Formula, Symmetry, Method, Energy of formation [eV/atom], measured
Zn15In2O18, No. 38, r2SCAN, -1.6, -
Sc2Si2Te3Se3, No. 1, r2SCAN, -1.0, -
InCl, F-43m, r2SCAN+rVV10, -0.7, InCl (P213): formation enthalpy = -186.3 kJ/mol (298 K)
BaSc8As4Se6, No. 11, r2SCAN, -1.9, -